Y3PSb2 (I4/mmm, No. 139); LDA; calculated energy gap 0.00 eV